[phonons at Γ and the response to a field (r2SCAN)] cubic Ag₃Sn₂Si₃P₆ in I4̄3m, No. 217, temperature: 900, bands: hse06, carriers: holes, doping: 19: static dielectric constant used in AMSET = 23.8, effective polar phonon energy = 18 meV